Computed values

* amorphous InGaZnO4 surface bearing 6.9 OH groups per nm², tricarbonyl(trimethylenemethane)ruthenium adsorbed on a full inhibitor layer of butanethiol (bound by BuSH + OH* → C4H9S* + H2O; 5.2 per nm²), less one molecule per cell,, 1.16 nm² cell, gas at 10 Pa: transition-state theory on optB88-vdW//r²SCAN+rVV10 (remark: not checked against measurements; one patch of a glass that a learned potential made; the slab has a lower form; with estimated vibrations) log10 of the fractional coverage of physisorbed or chemisorbed intact molecules in equilibrium with the gas at 250 °C, not counting reactions -8.3
* alpha-Al2O3 (R-3c), vacancy-mediated germanium diffusion on the aluminum sublattice, path: the lowest for long-range travel within one plane, charge -2: PBEsol (remark: not checked against measurements) migration barrier Em 2.16 eV
* the gas-phase dissociation TiF2(NH3) → TiF2 + NH3: r²SCAN-D4//ωB97X-D3(BJ) (remark: not checked against measurements) bond strength (BDE, 0 K) 1.18 eV
* rearranged form of amorphous SiO2 with OH, then modified (added HF: 0.7 per nm²), recoil ejection of F from the surface, kick along the outward normal to the F atom, which has 1 F-Si bond to the surface and lies 1.47 Å below the highest atom, 1.45 nm² cell at 0 K, one trajectory after a recoil of 9.178 eV: r²SCAN molecular dynamics (remark: a learned potential made the glass) peak magnitude of the restoring force acting on the F recoil 4.35 eV/Å, height of the F atom above its initial position when the force peaks 0.62 Å, exit angle relative to the surface normal as the fluorine breaks free 21 degrees, in-plane kinetic energy of F on leaving the surface 0.25 eV, Ek(slab) when the F gets clear of the surface 0.33 eV, max. displacement in the slab as the F gets clear 0.45 Å
* anatase TiO2 (I41/amd), Fe on Ti's site, charge -1, spin 5/2, about D2d symmetry, nucleus: Ti with 6 O at 1.90 to 2.00 Å, 3.03 Å from the atom with the most spin, mean of 4 alike: DD-PBE0 on HSE06 geometries (remark: not checked against measurements) nuclear quadrupole coupling constant CQ of ⁴⁷Ti -4.16 MHz
* interstitial Ir in amorphous Ti42C17N41, relaxed from the largest voids, mean over sites: PBEsol on r²SCAN geometries (remark: not checked against measurements; a learned potential made the glass) solution energy relative to bulk Ir 0.58 eV
* the reaction Al(CH3)Br* → AlBr* + CH3* on Al-terminated Al3Ti(110): optB88-vdW//rev-vdW-DF2 (remark: the same calculation in rev-vdW-DF2 missed its lab check; the top lies below the separated reactants or products) barrier height from the adsorbed reactant to the transition state 0.46 eV
* cyclo[CH(CH2CH3)CH2CH2CH2CH2]* → cyclo[C(CH2CH3)CH2CH2CH2CH2]* + H* on Ru(0001): optB88-vdW//rev-vdW-DF2 (remark: not checked against measurements) reaction energy for separately adsorbed reactants and products 0.23 eV
* Co/Si-terminated B20 CoSi(100) with a flat, clean surface, cut with its top layer 1.32 Å above the next (Co/Si) layer, primitive surface cell: r2SCAN (remark: not checked against measurements; leaves out conduction by topological surface states) interband reflection fraction for electrons 0.48
* bare Mo(110) slab, inhibitor layer of (diethylamino)trimethylsilane (bound by SiMe3(NEt2) → C4H10N* + SiC3H9*), 1.54 nm² cell: RPBE//r²SCAN+rVV10 (remark: r2SCAN+rVV10 missed its lab check on layers' densities and losses) incremental reaction energy per molecule from 0 to 0.7 molecules per nm² -0.38 eV, incremental reaction energy per molecule from 0.7 to 1.3 molecules per nm² 0.12 eV, incremental reaction energy per molecule from 1.3 to 2 molecules per nm² 4.93 eV
* D019 MoRh3, r2SCAN structure: PBEsol a-axis ρ₀λ figure of merit in the constant-mean-free-path approximation 9.70 ×10⁻¹⁶ Ω m², (ρ₀λ)_c, constant mean free path 7.85 ×10⁻¹⁶ Ω m², ρ×λ figure of merit (constant mean free path, from the isotropic average of the conductivity tensor) 8.99 ×10⁻¹⁶ Ω m²
* wurtzite AlN with Mg on 4.17% of the cation sites and Si on 4.17% of the cation sites, stress-free, one quasi-random Al44Mg2Si2N48 cell: r²SCAN+rVV10 basal-plane static dielectric constant at fixed strain 7.81, εzz (static, z ∥ c) at constant strain 9.19
* single gas-phase pair of neutral P and Zr atoms, lowest electronic state found, relative to the separate atoms: scalar-relativistic PBE0 (remark: not checked against measurements) E_int at R = 1.8 Å -1.055 eV, E_int at R = 2 Å -3.464 eV
* wurtzite GaN (P63mc), Ni on Ga's site, net spin 3 μB at charge 0 and 2 μB at charge -1: r2SCAN (remark: this method missed its lab check) ε(0/−) − Ev 1.51 eV, Ec − ε(0/−) 0.86 eV
* Co-doped monoclinic ZrO2 (P21/c) with Co on 6.25% of cation sites and charge-compensating vacancies on 3.12% of O sites, stress-free, one quasi-random Zr30Co2O62 cell: LDA (remark: not checked against measurements) E − E_Pca2_1 -44.9 meV per formula unit
* reaction 5/9 Al3Sc(s) + AlH(CH3)2(g) → 2/3 Al4C3(s) + 5/9 ScH2(s) + 53/18 H2(g): r²SCAN+rVV10//rev-vdW-DF2 (remark: this method missed its lab check, putting depositions too far uphill) electronic reaction energy ΔEr -0.90 eV, free energy change of the reaction at 200 °C, 1 bar of each gas -1.91 eV, free energy change of the reaction at 300 °C, 1 bar of each gas -2.02 eV, free energy change of the reaction at 400 °C, 1 bar of each gas -2.13 eV
* gaseous SiCl3(NEtMe), name: trichloro(ethylmethylamino)silane: PBE0-D3(BJ)//ωB97X-D3(BJ) (remark: not checked against measurements) first vertical ionization energy 8.85 eV, AIE 8.29 eV, AEA 0.30 eV, VDE of the anion 2.44 eV
* RuSi (ruthenium silicide) (Pm-3m), one F atom captured by the Ru monovacancy, F next to 3 Si and 1 Ru, including the vacancy's formation, F taken from HF with release of H2, removed Ru referred to the pure element: r2SCAN (remark: not checked against measurements) solution energy without ZPE correction 4.43 eV, ZPE-corrected solution energy 4.36 eV
* Sc-doped rutile TiO2 with 2 Sc replacing Ti and 1 O vacancy per 12 formula units, lowest arrangement found, stress-free, space group Pm, the ideal rutile cell's axes a ≤ b: PBEsol (remark: the same calculation in r2SCAN+rVV10 missed its lab check; the rutile cell can't hold a distortion that may lower it; the cell is polar, so this may be a frozen ferroelectric's response; undoped rutile TiO2 comes out much too soft) a-axis soft-mode frequency 192 cm^-1, soft-mode frequency along the b axis 192 cm^-1, soft-mode frequency ωs in the c direction 89 cm^-1, soft-mode fraction of the ionic dielectric constant along a 0.17, fraction of the b-axis ionic permittivity due to the soft mode 0.17, c-axis soft-mode contribution normalized to the c-axis ionic dielectric constant 0.36
* (2 × 2) reconstruction of H-covered GaP(001), reaction InCH3(g) → InCH3* (adsorption of a growth species), one H on each dimer, 1.18 nm² cell: HSE06-D3(BJ)//r²SCAN+rVV10 (remark: not checked against measurements) adsorption energy (negative if bound) -0.93 eV
* bare W(110) slab, reaction Ta(NMe2)5 → Ta(NMe2)4* + NMe2* (Ta(NMe2)5 = pentakis(dimethylamido)tantalum) at a full inhibitor layer of butanethiol (bound by BuSH → C4H9* + S* + ½ H2; 2.7 per nm²), less one molecule per cell,, 1.48 nm² cell, gas at 10 Pa: transition-state theory on r²SCAN+rVV10 (remark: not checked against measurements; a product has no bond to the surface, and might desorb; from a constrained structure, not a true saddle; the inhibitors move aside, over an unknown barrier; the product can fall back, so it assumes a further step that takes 1 s; with estimated vibrations) log10(r_net / s⁻¹) per site at 150 °C, competing reactions neglected -10.1, log10(r_net / s⁻¹) per site at 250 °C, competing reactions neglected -11.7, log10(r_net / s⁻¹) per site at 350 °C, competing reactions neglected -12.7
* gas-phase reaction ZrF(OMe)3 → Zr(OMe)3 + F: PBE0-D3(BJ) (remark: not checked against measurements) BDE at 298 K 631.8 kJ/mol, ΔS_rxn at 298 K and 1 bar 151 J/(mol K)
* bare monoclinic HfO2(-111), etch step SF4(g) → F (on 1 Hf) + SF3 (on 2 Hf and 1 O) (SF4 breaking its S-F bond), 1.31 nm² cell: rev-vdW-DF2//r²SCAN+rVV10 (remark: not checked against measurements) reaction energy from the separated reactants to the product -2.61 eV
* an O vacancy with added 2 H near the interface of amorphous Al2O3 on amorphous In3GaZn2O8, 0.4 Å into the amorphous In3GaZn2O8 from interface 1: HSE06 (remark: one site in one model; shallow levels aren't counted; the passivant doesn't stay bonded at the defect) stable charge q between the valence and conduction band edges of a-In3GaZn2O8 4 e
* the gas-phase dissociative ionization e⁻ + Si(O)H2 → SiH2 + O⁺ + 2 e⁻: PBE0-D3(BJ)//ωB97X-D3(BJ) (remark: not checked against measurements) reaction threshold energy from thermochemistry at 0 K 19.98 eV
* ZnSe (zinc selenide) (F-43m), CTB on (111), a rotation twin, under 2% compressive biaxial strain in the plane: LDA on r²SCAN geometries (remark: not checked against measurements) planar fault energy 6.8 mJ/m²
* the gas-phase dissociative ionization e⁻ + HNiPr2 → (CH3)2CHNHC(CH3)2 + H⁺ + 2 e⁻, parent molecule: diisopropylamine: ωB97M-V//ωB97X-D3(BJ) reaction threshold energy from thermochemistry at 0 K 17.22 eV
* amorphous Si3N4 with 4.3 NH2 and 4.3 NH per nm², surface N atom (bonded to H and 2 Si, and to In of the adsorbate; 0.8 Å below the adsorbate-free surface's top heavy atom) beside reacted InMe3 (split into C2H6In (on N) and CH3 (on Si)), coverage 0.86 per nm²: r²SCAN on r²SCAN+rVV10 geometries (remark: one small patch, and a learned potential made the glass; the surface is metastable, as it has a lower form; other products may be lower) ground-state q_Bader(N) -1.89 e, q_Bader(N) with the core hole (hole charge included) -1.54 e
* gas-phase dissociative electron attachment e⁻ + Ir(acac)(chd) → Ir(chd) + acac⁻, acac: acetylacetonato, chd: 1,3-cyclohexadiene: ωB97M-V//ωB97X-D3(BJ) (remark: not checked against measurements) reaction threshold energy from thermochemistry at 0 K 2.52 eV
* amorphous oxide with a metal composition of In:Ga:Zn = 4:1:1, In atom (bonded to 6 O at 2.16 to 2.32 Å), defect-free, quenched sample 4: r2SCAN (remark: such values missed their lab check, which had only other elements; a learned potential made the glass) nuclear quadrupole interaction constant C_Q(¹¹⁵In) -171 MHz, quadrupole asymmetry parameter η 0.36
* bond scission in a free YCl3(CO) molecule to form YCl3 and CO: PBE0-D3(BJ)//ωB97X-D3(BJ) (remark: not checked against measurements) bond strength (BDE, 0 K) 0.62 eV
* bare C54-phase TiSi2(001), reaction HfCp2Me2 → Hf(C5H5)2Me* + Me* (with further changes of bonds; HfCp2Me2 = bis(cyclopentadienyl)dimethylhafnium), 1.57 nm² cell: r²SCAN+rVV10 (remark: the slab has a lower form) dTS(Hf–C) of the bond cleaved in the reaction 3.12 Å, lower limit of the transition-state imaginary frequency 45 cm^-1